Relaxed structures from a DFT study of an ordered monolayer of the thiol C10H5F17S (R-SH → RS* + ½ H2, R = 1H,1H,2H,2H-perfluorodecyl) on bare θ-TaN(0001), ending in Ta

They can include metastable forms, forms that only their symmetry keeps from distorting, and reference structures, such as a clean host or a free molecule. Many lattices were held, and may come from another functional. Learned potentials proposed many of the starting structures, and made any amorphous part.

A slab (20 C, 34 F, 8 H, 21 N, 2 S and 28 Ta atoms), relaxed in rev-vdW-DF2 with the first 21 atoms held:
113
Lattice="-10.1499 2.93 0 -2.5375 -4.395 0 0 0 42" pbc="T T F"
Ta -5.075 -2.93 1
Ta -7.612 -1.465 1
Ta -2.538 -1.465 1
Ta -10.15 0 1
Ta -5.075 0 1
Ta 0 0 1
Ta -7.612 1.465 1
N -6.767 -2.93 2.44
N -1.692 -2.93 2.44
N -9.304 -1.465 2.44
N -4.229 -1.465 2.44
N -6.767 0 2.44
N -1.692 0 2.44
N -9.304 1.465 2.44
Ta -5.075 -2.93 3.88
Ta -7.612 -1.465 3.88
Ta -2.538 -1.465 3.88
Ta -10.15 0 3.88
Ta -5.075 0 3.88
Ta 0 0 3.88
Ta -7.612 1.465 3.88
N -6.767 -2.932 5.33
N -1.692 -2.931 5.331
N -9.305 -1.465 5.33
N -4.23 -1.466 5.334
N -6.766 0.001 5.331
N -1.692 -0.001 5.331
N -9.305 1.465 5.334
Ta -5.076 -2.929 6.785
Ta -7.613 -1.463 6.777
Ta -2.54 -1.464 6.782
Ta -10.152 0.001 6.785
Ta -5.074 -0.002 6.784
Ta -7.614 1.467 6.785
Ta -10.15 2.927 6.786
N -6.784 -2.929 8.203
N -1.701 -2.941 8.203
N -9.294 -1.462 8.195
N -4.23 -1.466 8.232
N -6.759 -0.001 8.206
N -1.682 0.005 8.206
N -9.31 1.467 8.242
Ta -7.618 -1.477 9.642
Ta -2.546 -4.383 9.687
Ta -5.115 -2.954 9.673
Ta -2.49 -1.451 9.668
Ta -10.188 -0.035 9.679
Ta -5.098 0.03 9.696
Ta -7.552 1.473 9.686
S -4.059 -1.71 11.517
S -9.134 1.153 11.53
H -5.264 0.531 11.889
H -2.624 -3.903 11.962
C -4.698 -0.234 12.497
C -9.917 2.541 12.575
H -3.769 0.248 12.836
H -10.522 -0.996 12.957
H -0.654 -0.841 13.036
H -6.619 -0.858 13.321
C -11.359 -1.428 13.538
C -5.576 -0.706 13.649
F -2.307 -2.268 13.985
H -5.204 -1.656 14.069
H -8.423 2.097 14.082
F -5.944 1.569 14.284
C -11.73 -0.37 14.563
C -5.537 0.329 14.762
F -10.557 0.19 15.032
F -4.24 0.487 15.205
F -1.137 0.325 15.365
F -7.74 -0.022 15.52
C -2.394 -3.815 15.796
C -6.444 -0.05 15.973
F -9.44 2.339 16.206
F -6.133 -1.335 16.324
F -2.851 -1.623 16.607
F -9.151 -2.256 16.885
C -2.443 -2.856 17.035
C -6.326 0.853 17.25
F -11.327 0.165 17.532
F -5.038 0.791 17.694
F -4.684 -3.247 17.751
F -8.561 0.464 18.014
C -3.397 -3.321 18.198
C -7.267 0.43 18.44
F -0.567 -0.224 18.503
F -6.945 -0.851 18.786
F -3.51 -1.16 19.19
F -9.992 -1.777 19.376
C -3.267 -2.466 19.513
C -7.145 1.334 19.722
F -1.995 -2.584 19.986
F -5.53 -2.779 20.224
F -5.854 1.286 20.159
F -9.383 1.035 20.499
C -4.246 -2.885 20.67
C -8.087 0.908 20.907
F -1.454 0.208 20.998
F -7.841 -0.4 21.214
F -4.381 -0.719 21.673
F -10.687 -1.334 21.943
C -4.113 -2.024 21.974
C -7.906 1.745 22.219
F -2.841 -2.124 22.455
F -6.627 1.607 22.669
F -6.367 -2.344 22.765
C -5.074 -2.429 23.141
F -10.148 1.474 23.066
C -8.848 1.341 23.403
F -4.819 -3.686 23.566
F -8.62 0.068 23.791
F -4.868 -1.574 24.169
F -8.586 2.164 24.445

A slab (20 C, 34 F, 8 H, 21 N, 2 S and 28 Ta atoms), relaxed in rev-vdW-DF2 with the first 21 atoms held:
113
Lattice="-10.1499 2.93 0 -2.5375 -4.395 0 0 0 42" pbc="T T F"
Ta -5.075 -2.93 1
Ta -7.612 -1.465 1
Ta -2.538 -1.465 1
Ta -10.15 0 1
Ta -5.075 0 1
Ta 0 0 1
Ta -7.612 1.465 1
N -6.767 -2.93 2.44
N -1.692 -2.93 2.44
N -9.304 -1.465 2.44
N -4.229 -1.465 2.44
N -6.767 0 2.44
N -1.692 0 2.44
N -9.304 1.465 2.44
Ta -5.075 -2.93 3.88
Ta -7.612 -1.465 3.88
Ta -2.538 -1.465 3.88
Ta -10.15 0 3.88
Ta -5.075 0 3.88
Ta 0 0 3.88
Ta -7.612 1.465 3.88
N -6.765 -2.931 5.329
N -1.693 -2.931 5.333
N -9.306 -1.465 5.33
N -4.227 -1.466 5.334
N -6.766 0.001 5.33
N -1.692 -0.001 5.333
N -9.306 1.464 5.335
Ta -5.072 -2.931 6.784
Ta -7.611 -1.464 6.774
Ta -2.539 -1.466 6.787
Ta -10.151 0 6.785
Ta -5.072 0.001 6.78
Ta -7.616 1.465 6.784
Ta -10.149 2.928 6.787
N -6.766 -2.917 8.189
N -1.697 -2.921 8.212
N -9.295 -1.479 8.203
N -4.223 -1.468 8.239
N -6.772 0.005 8.199
N -1.691 -0.012 8.21
N -9.305 1.46 8.236
Ta -7.619 -1.477 9.636
Ta -2.54 -4.358 9.682
Ta -5.082 -2.974 9.679
Ta -2.524 -1.461 9.69
Ta -10.162 -0.054 9.675
Ta -5.1 0.066 9.672
Ta -7.576 1.458 9.693
S -4.597 -1.43 11.517
S -9.567 1.411 11.533
H -2.105 -1.104 11.945
H -7.035 1.467 11.952
H -7.63 -0.857 12.413
C -3.024 -1.302 12.559
C -7.966 1.273 12.554
H -2.517 -3.379 12.783
H -3.199 -0.377 13.132
C -7.907 -0.111 13.186
H -8.057 2.095 13.277
C -2.879 -2.547 13.413
H -8.89 -0.411 13.585
H -3.855 -2.853 13.821
F -5.779 0.568 14.066
F -0.999 -1.356 14.34
C -6.871 -0.247 14.303
F -6.399 -1.546 14.35
C -1.894 -2.388 14.569
F -11.282 -0.608 14.699
F -7.981 1.352 15.645
C -7.465 0.082 15.711
C -2.59 -2.133 15.94
F -3.175 -0.892 15.876
F -8.5 -0.791 15.915
F -3.578 -3.072 16.078
F -5.445 0.853 16.695
C -6.489 0.008 16.937
F -6.018 -1.271 17.042
F -10.705 1.472 17
C -1.675 -2.212 17.208
F -11.449 -0.582 17.372
F -7.537 1.706 18.242
C -7.147 0.401 18.31
F -3.676 -2.13 18.523
C -2.379 -1.707 18.524
F -8.25 -0.38 18.496
F -2.36 -0.342 18.511
F -4.964 0.697 19.273
C -6.209 0.219 19.563
F -10.505 0.968 19.745
C -1.692 -2.224 19.838
F -6.12 -1.115 19.832
F -12.03 -0.644 19.919
F -9.169 -2.083 20.64
C -6.735 0.965 20.844
F -8.05 0.642 21.017
F -1.986 -0.237 21.133
F -3.602 -1.767 21.18
C -2.249 -1.577 21.155
F -4.641 0.902 21.989
C -5.969 0.626 22.166
C -1.651 -2.162 22.48
F -6.117 -0.698 22.454
F -10.448 0.945 22.469
F -12.072 -0.567 22.557
F -8.807 -1.642 23.267
C -6.446 1.424 23.427
F -7.75 1.184 23.684
C -2.199 -1.508 23.794
F -1.922 -0.187 23.839
F -3.534 -1.681 23.901
F -5.711 1.016 24.486
F -1.598 -2.112 24.844

A slab (20 C, 34 F, 8 H, 21 N, 2 S and 28 Ta atoms), relaxed in rev-vdW-DF2 with the first 21 atoms held:
113
Lattice="-10.1499 2.93 0 -2.5375 -4.395 0 0 0 42" pbc="T T F"
Ta -5.075 -2.93 1
Ta -7.612 -1.465 1
Ta -2.538 -1.465 1
Ta -10.15 0 1
Ta -5.075 0 1
Ta 0 0 1
Ta -7.612 1.465 1
N -6.767 -2.93 2.44
N -1.692 -2.93 2.44
N -9.304 -1.465 2.44
N -4.229 -1.465 2.44
N -6.767 0 2.44
N -1.692 0 2.44
N -9.304 1.465 2.44
Ta -5.075 -2.93 3.88
Ta -7.612 -1.465 3.88
Ta -2.538 -1.465 3.88
Ta -10.15 0 3.88
Ta -5.075 0 3.88
Ta 0 0 3.88
Ta -7.612 1.465 3.88
N -6.766 -2.93 5.328
N -1.691 -2.93 5.332
N -9.305 -1.466 5.333
N -4.229 -1.466 5.331
N -6.77 -0.001 5.327
N -1.69 -0.001 5.331
N -9.305 1.466 5.331
Ta -2.535 -4.393 6.786
Ta -5.076 -2.929 6.784
Ta -7.617 -1.466 6.783
Ta -2.534 -1.462 6.786
Ta -10.15 0 6.786
Ta -5.076 -0.004 6.776
Ta -7.613 1.465 6.784
N -6.772 -2.93 8.196
N -1.698 -2.936 8.214
N -9.302 -1.468 8.23
N -4.235 -1.47 8.205
N -6.761 -0.014 8.197
N -1.678 0.001 8.215
N -9.306 1.479 8.206
Ta -5.077 -0.002 9.64
Ta -2.549 -4.389 9.703
Ta -5.098 -2.959 9.682
Ta -7.562 -1.472 9.686
Ta -2.544 -1.484 9.683
Ta -10.138 0.057 9.68
Ta -7.616 1.429 9.669
S -9.563 -1.484 11.511
S -3.553 -2.656 11.597
H -9.937 2.346 11.781
H -7.059 -1.369 12.043
H -4.875 0.694 12.32
C -2.634 -4.092 12.433
C -7.997 -1.65 12.588
H -11.863 -0.705 12.817
H -1.827 -0.824 13.13
C -5.397 1.31 13.084
H -6.406 0.884 13.21
H -8.16 -0.897 13.373
C -1.003 -0.217 13.54
H -3.991 -3.751 14.058
F -10.095 0.628 14.108
F -6.068 -2.456 14.436
F -4.134 -0.202 14.373
C -4.62 1.092 14.371
C -10.413 1.894 14.587
F -9.218 2.49 14.925
F -2.243 -1.925 15.504
F -6.536 0.393 15.555
F -8.516 -1.853 15.664
C -5.482 1.264 15.663
C -1.137 -1.202 15.876
F -1.534 0.056 16.25
F -10.371 -0.253 16.829
F -4.284 -0.277 17.018
C -4.748 1.008 17.023
F -6.229 -2.525 17.099
C -10.644 1.048 17.133
F -9.476 1.692 17.419
F -2.623 -2.388 18.088
F -6.78 0.472 18.159
C -5.632 1.193 18.309
F -8.485 -1.879 18.429
C -1.413 -1.844 18.413
F -1.591 -0.54 18.775
F -11.057 -1.031 19.389
F -4.775 -0.628 19.596
C -4.923 0.728 19.634
F -6.228 -3.086 19.697
C -10.997 0.305 19.658
F -9.695 0.66 19.853
F -2.964 -2.622 20.755
F -7.022 0.758 20.784
C -5.71 1.098 20.942
C -1.644 -2.353 20.987
F -8.163 -1.947 21.133
F -1.511 -1.037 21.324
F -11.489 -1.598 21.945
F -5.497 -0.947 22.162
C -11.328 -0.272 22.218
C -5.174 0.377 22.227
F -3.814 0.499 22.283
F -10.007 -0.024 22.458
F -3.28 -3.114 23.395
C -1.954 -2.908 23.548
F -7.101 0.914 23.558
C -5.749 0.927 23.575
F -7.861 -2.209 23.811
F -1.751 -1.639 23.962
F -11.64 -0.821 24.499
F -5.317 0.131 24.578

A slab (10 C, 17 F, 4 H, 12 N, 1 S and 16 Ta atoms), relaxed in rev-vdW-DF2 with the first 12 atoms held:
60
Lattice="5.0749 2.93 0 -5.0749 2.93 0 0 0 42" pbc="T T F"
Ta 0 0 1
Ta -2.538 1.465 1
Ta 2.537 1.465 1
Ta 0 2.93 1
N 0.846 1.465 2.44
N -1.692 2.93 2.44
N 3.383 2.93 2.44
N 0.846 4.395 2.44
Ta 0 0 3.88
Ta -2.538 1.465 3.88
Ta 2.537 1.465 3.88
Ta 0 2.93 3.88
N 0.846 1.465 5.332
N -1.692 2.93 5.331
N 3.384 2.93 5.336
N 0.846 4.395 5.331
Ta -2.537 1.465 6.784
Ta 2.538 1.465 6.784
Ta 0.001 2.931 6.78
Ta 5.075 2.93 6.784
N 0.839 1.462 8.208
N -1.679 2.931 8.195
N 3.384 2.929 8.232
N 0.845 4.396 8.208
Ta 0.002 2.928 9.648
Ta -2.542 1.516 9.678
Ta -5.05 2.929 9.696
Ta -2.552 4.353 9.681
S 3.072 2.921 11.542
H -4.511 2.693 11.78
C -0.359 5.599 12.443
H -0.452 4.556 12.782
H 0.051 1.729 13.241
C -0.121 0.7 13.601
F -2.835 3.248 13.558
H -0.983 0.707 14.29
C -3.963 3.152 14.36
F 0.97 4.746 14.676
F 1.606 2.306 15.362
C 1.405 0.99 15.684
F -1.311 3.65 15.73
F 0.288 0.898 16.471
C -2.422 3.416 16.496
F -2.54 2.073 16.696
F 2.968 2.516 17.707
F 0.164 3.876 17.909
C -2.214 4.099 17.896
C -0.938 3.597 18.669
F -3.312 3.842 18.665
F -1.037 2.247 18.831
F 4.495 2.662 19.933
F 1.645 3.919 20.123
C -0.729 4.245 20.086
F -1.836 4.005 20.849
C 0.518 3.698 20.863
F 0.37 2.357 21.059
F -4.115 2.74 22.175
C 0.759 4.339 22.271
F 1.866 3.771 22.805
F -0.286 4.109 23.093

A slab (10 C, 17 F, 4 H, 12 N, 1 S and 16 Ta atoms), relaxed in rev-vdW-DF2 with the first 12 atoms held:
60
Lattice="-5.0749 2.93 0 -2.5375 -4.395 0 0 0 42" pbc="T T F"
Ta -2.538 -1.465 1
Ta -5.075 0 1
Ta 0 0 1
Ta -2.538 1.465 1
N -1.692 -2.93 2.44
N -4.229 -1.465 2.44
N -1.692 0 2.44
N -4.229 1.465 2.44
Ta -2.538 -1.465 3.88
Ta -5.075 0 3.88
Ta 0 0 3.88
Ta -2.538 1.465 3.88
N -1.691 -2.929 5.332
N -4.23 -1.466 5.335
N -1.693 0 5.33
N -4.228 1.463 5.331
Ta -2.537 -4.393 6.777
Ta -2.538 -1.463 6.783
Ta -5.074 -0.003 6.785
Ta -2.538 1.465 6.786
N -4.232 -1.469 8.234
N -6.757 -0.003 8.209
N -1.682 0.006 8.196
N -4.245 1.464 8.205
Ta -5.08 2.918 9.643
Ta -2.477 -1.452 9.678
Ta -5.093 0.021 9.701
Ta -2.575 1.44 9.682
S -4.039 -1.757 11.539
H -5.214 0.524 11.85
C -4.742 -0.283 12.49
H -3.841 0.166 12.933
H -6.687 -1.082 13.045
C -5.754 -0.74 13.529
F -1.587 -1.473 13.77
H -5.349 -1.571 14.131
C -6.08 0.413 14.468
F -4.914 0.91 15.021
F -3.14 -3.34 15.079
C -1.955 -2.923 15.638
F -2.885 -0.777 16.044
F -6.447 -1.052 16.275
C -2.275 -1.812 16.697
F -1.098 -1.374 17.231
F -4.437 -2.563 17.363
C -3.208 -2.267 17.88
F -2.687 -3.39 18.448
F -3.768 -0.013 18.444
C -3.375 -1.19 19.015
F -5.661 -1.58 19.558
F -2.162 -1.017 19.616
C -4.421 -1.569 20.125
F -4.138 -2.817 20.598
F -4.624 0.689 20.89
C -4.448 -0.587 21.347
F -6.803 -0.7 21.844
F -3.261 -0.667 22.013
C -5.58 -0.859 22.393
F -5.481 -2.108 22.898
F -5.443 0.03 23.402

A slab (10 C, 17 F, 4 H, 12 N, 1 S and 16 Ta atoms), relaxed in rev-vdW-DF2 with the first 12 atoms held:
60
Lattice="5.0749 2.93 0 -5.0749 2.93 0 0 0 42" pbc="T T F"
Ta 0 0 1
Ta -2.538 1.465 1
Ta 2.537 1.465 1
Ta 0 2.93 1
N 0.846 1.465 2.44
N -1.692 2.93 2.44
N 3.383 2.93 2.44
N 0.846 4.395 2.44
Ta 0 0 3.88
Ta -2.538 1.465 3.88
Ta 2.537 1.465 3.88
Ta 0 2.93 3.88
N 0.845 1.465 5.336
N -1.691 2.93 5.331
N 3.384 2.93 5.331
N 0.845 4.395 5.331
Ta 0 0.001 6.784
Ta -2.538 1.466 6.78
Ta 2.537 1.465 6.783
Ta 0 2.929 6.785
N 0.846 1.465 8.232
N -1.688 2.927 8.208
N 3.378 2.94 8.194
N 0.847 4.39 8.208
Ta 2.537 4.395 9.647
Ta -0.012 2.95 9.697
Ta -2.489 4.41 9.678
Ta -0.035 5.828 9.681
S 1.011 1.198 11.53
H -0.387 3.333 11.848
C 0.217 2.622 12.495
H 2.004 3.84 12.571
H -0.526 2.129 13.138
C 1.235 3.444 13.263
H 0.711 4.311 13.702
F 3.142 2.134 13.879
C 1.962 2.675 14.365
F 1.206 1.616 14.832
F -1.878 1.609 15.16
C 2.306 3.581 15.59
F 1.157 4.209 15.974
F -1.156 4.988 16.435
C 2.896 2.86 16.843
F 1.925 2.082 17.399
F -0.47 1.431 17.526
C 3.43 3.825 17.958
F -2.539 1.906 18.153
F -0.959 4.756 19.094
C 3.662 3.091 19.335
F 0.873 0.646 19.766
F 2.465 3.017 19.985
F -0.626 2.227 20.226
C -0.377 0.884 20.261
C -0.413 0.414 21.753
F -0.419 4.908 21.792
F -3.12 3.295 22.207
F 3.525 3.811 22.341
C 0.792 0.909 22.62
F 0.891 2.257 22.565
F 0.577 0.541 23.903

A slab (10 C, 17 F, 4 H, 15 N, 1 S and 20 Ta atoms), relaxed in rev-vdW-DF2 with the first 15 atoms held:
67
Lattice="-7.6124 1.465 0 -2.5375 -4.395 0 0 0 42" pbc="T T F"
Ta -5.075 -2.93 1
Ta -7.612 -1.465 1
Ta -2.538 -1.465 1
Ta -5.075 0 1
Ta 0 0 1
N -6.767 -2.93 2.44
N -1.692 -2.93 2.44
N -4.229 -1.465 2.44
N -6.767 0 2.44
N -1.692 0 2.44
Ta -5.075 -2.93 3.88
Ta -7.612 -1.465 3.88
Ta -2.538 -1.465 3.88
Ta -5.075 0 3.88
Ta 0 0 3.88
N -6.767 -2.931 5.335
N -9.302 -1.464 5.331
N -4.231 -1.465 5.332
N -6.765 -0.003 5.332
N -1.693 0.002 5.331
Ta -2.537 -4.394 6.778
Ta -5.076 -2.928 6.787
Ta -7.611 -1.469 6.786
Ta -2.536 -1.462 6.78
Ta -5.075 -0.001 6.787
N -6.77 -2.93 8.233
N -1.691 -2.921 8.209
N -4.217 -1.462 8.202
N -6.78 -0.007 8.203
N -1.686 -0.004 8.2
Ta -0.017 -0.002 9.643
Ta -5.013 -2.915 9.691
Ta -2.53 -1.481 9.663
Ta -7.629 -1.437 9.704
Ta -5.104 -0.022 9.676
S -6.625 -3.201 11.545
H -7.678 -0.826 11.755
C -7.43 -1.72 12.421
H -9.423 -2.575 12.554
F -2.041 -1.432 12.918
H -6.609 -1.344 13.053
C -8.662 -2.124 13.218
C -1.649 -2.355 13.874
F -3.838 -3.263 14.011
H -8.405 -2.85 14.007
F -4.073 -0.613 14.465
F -8.298 -0.271 14.65
C -2.884 -2.649 14.78
C -3.552 -1.402 15.459
F -2.466 -3.52 15.75
F -5.765 -2.237 15.761
F -2.593 -0.7 16.127
F -5.462 0.54 16.409
C -4.712 -1.728 16.473
F -7.561 -0.869 17.277
C -5.211 -0.479 17.286
F -4.281 -2.659 17.368
C -6.511 -0.721 18.135
F -4.214 -0.102 18.135
F -9.363 -2.768 18.463
F -6.36 -1.867 18.86
F -1.637 -1.074 18.944
C -6.846 0.438 19.135
C -8.24 0.328 19.838
F -5.905 0.463 20.121
F -8.336 -0.826 20.534
F -0.751 -0.099 20.697

A slab (10 C, 17 F, 4 H, 15 N, 1 S and 20 Ta atoms), relaxed in rev-vdW-DF2 with the first 15 atoms held:
67
Lattice="-7.6124 1.465 0 -2.5375 -4.395 0 0 0 42" pbc="T T F"
Ta -5.075 -2.93 1
Ta -7.612 -1.465 1
Ta -2.538 -1.465 1
Ta -5.075 0 1
Ta 0 0 1
N -6.767 -2.93 2.44
N -1.692 -2.93 2.44
N -4.229 -1.465 2.44
N -6.767 0 2.44
N -1.692 0 2.44
Ta -5.075 -2.93 3.88
Ta -7.612 -1.465 3.88
Ta -2.538 -1.465 3.88
Ta -5.075 0 3.88
Ta 0 0 3.88
N -6.764 -2.93 5.332
N -1.694 -2.93 5.331
N -4.228 -1.466 5.332
N -6.767 0.002 5.331
N -1.692 0 5.335
Ta -5.072 -2.93 6.787
Ta -7.612 -1.464 6.779
Ta -2.537 -1.466 6.787
Ta -5.073 0.003 6.78
Ta -0.004 -0.001 6.785
N -6.772 -2.928 8.201
N -9.304 -1.48 8.203
N -4.231 -1.454 8.202
N -6.759 0.004 8.209
N -1.689 -0.003 8.234
Ta -7.604 -1.482 9.643
Ta -10.115 -2.93 9.705
Ta -5.092 -2.871 9.692
Ta -2.541 -1.498 9.677
Ta -5.092 -0.005 9.663
S -1.981 -0.008 11.548
H -9.513 -2.765 11.728
C -0.277 0.01 12.399
H -7.75 -0.68 12.575
F -5.308 0.265 12.943
H -2.851 -3.468 13.002
C -7.688 0.214 13.224
C -6.322 0.234 13.891
H -0.845 -1.335 14.012
F -6.37 -2.105 14.077
F -3.931 -2.018 14.456
F -8.74 -3.027 14.668
C -6.06 -0.993 14.801
C -4.587 -1.187 15.331
F -3.934 0.003 15.333
F -6.919 -0.888 15.866
F -3.106 -3.685 16.37
F -2.103 -1.706 16.565
C -4.48 -1.795 16.783
F -5.458 -2.723 16.971
C -3.106 -2.499 17.048
F -4.649 -0.783 17.684
F -8.287 -2.189 17.894
F -7.312 0.741 18.479
C -2.814 -2.804 18.56
C -9.316 -2.431 18.758
F -3.961 -3.247 19.155
F -2.422 -1.65 19.172
C -8.714 -2.501 20.199
F -5.406 0.787 20.29
F -7.947 -1.422 20.46
F -9.7 -2.576 21.121

A slab (10 C, 17 F, 4 H, 15 N, 1 S and 20 Ta atoms), relaxed in rev-vdW-DF2 with the first 15 atoms held:
67
Lattice="-7.6124 1.465 0 -2.5375 -4.395 0 0 0 42" pbc="T T F"
Ta -5.075 -2.93 1
Ta -7.612 -1.465 1
Ta -2.538 -1.465 1
Ta -5.075 0 1
Ta 0 0 1
N -6.767 -2.93 2.44
N -1.692 -2.93 2.44
N -4.229 -1.465 2.44
N -6.767 0 2.44
N -1.692 0 2.44
Ta -5.075 -2.93 3.88
Ta -7.612 -1.465 3.88
Ta -2.538 -1.465 3.88
Ta -5.075 0 3.88
Ta 0 0 3.88
N -6.768 -2.928 5.331
N -1.692 -2.93 5.335
N -4.228 -1.464 5.331
N -6.769 0 5.331
N -1.691 -0.002 5.332
Ta -5.075 -2.929 6.778
Ta -7.615 -1.462 6.787
Ta -2.537 -1.469 6.786
Ta -5.074 0.004 6.779
Ta -0.001 -0.001 6.787
N -6.761 -2.933 8.199
N -1.696 -2.93 8.234
N -4.229 -1.456 8.209
N -6.759 0.004 8.201
N -1.706 -0.006 8.204
Ta -5.094 -2.931 9.644
Ta -7.555 -1.451 9.693
Ta -2.556 -1.434 9.707
Ta -5.071 -0.014 9.659
Ta -0.03 -0.02 9.677
S -9.164 -1.744 11.557
H -2.505 -0.796 11.739
C -2.318 -1.698 12.416
H -4.396 -2.321 12.541
H -1.483 -1.353 13.048
F -4.135 0.302 13.086
C -3.574 -2.013 13.215
F -6.374 -0.905 13.85
H -3.396 -2.814 13.949
C -4.003 -0.762 13.965
C -5.343 -0.888 14.756
F -3.017 -0.412 14.874
F -7.742 -2.968 15.206
F -5.316 -2.072 15.434
F -7.691 1.324 15.394
C -5.589 0.261 15.789
F -7.739 -0.712 16.242
C -7.074 0.469 16.272
F -4.805 0.013 16.881
F -3.553 -2.943 17.389
F -1.954 -0.559 17.532
C -7.192 1.052 17.731
F -8.767 -2.398 17.922
C -3.507 -4.15 18.028
F -6.993 0.027 18.612
F -6.004 -3.124 19.084
C -3.786 -3.917 19.552
F -4.481 -1.613 19.57
C -4.91 -2.865 19.837
F -1.628 -0.704 20.111
F -2.649 -3.482 20.168
F -5.251 -2.934 21.141
